## Si_Ga substituent at a Ga dangling-bond site with three N back-bonds near the Si3N4/polar-GaN interfaces, Ga-face GaN(0001)/Si3N4, interface no. 1, 0.6 Å on the GaN side
hybrid DFT (HSE06) results
remark: one site in one model; this method missed its lab check
transition level above valence band of GaN (+2/+1): 1.67 eV
transition level above valence band of GaN (+1/0): 2.28 eV